First-principles data

Si(110):H (1 H per top Si), etch step (*Si)(*SiH)SiCl2 + HCl(g) → (*SiH)SiCl3 + *SiH (HCl breaking the Si-Si back bond; once the site has reacted with 1 HCl), 1.25 nm² cell by transition-state theory on HSE06-D3(BJ)//r²SCAN+rVV10 (remark: r2SCAN+rVV10 missed its lab check on barriers) -> common logarithm of the rate in s⁻¹ per empty site for crossing the barrier from the gas at 1 Torr and 25 °C -23.2, common logarithm of the rate in s⁻¹ per empty site for crossing the barrier from the gas at 1 Torr and 250 °C -12.0, common logarithm of the rate in s⁻¹ per empty site for crossing the barrier from the gas at 1 Torr and 600 °C -5.9, log10 of the elementary-step rate constant in s⁻¹ from the adsorbed state at T = 25 °C -18.1, log10 of the elementary-step rate constant in s⁻¹ from the adsorbed state at T = 250 °C -5.3, log10 of the elementary-step rate constant in s⁻¹ from the adsorbed state at T = 600 °C 1.5